H-capped 4H-SiC(000-1) with 6.1 H per nm² swapped for Br (one H on every top C before exchange), 0.98 nm² cell / r²SCAN+rVV10 (remark: from a provisional projection; on the hexagonally stacked one of this polytype's two terraces) / mean ICOHP of the intact C–Si back bonds before modification, for surface C bonded to 1 Br of the added atoms -7.27 eV / mean ICOHP of the intact C–Si back bonds after modification, for surface C bonded to 1 added Br -7.27 eV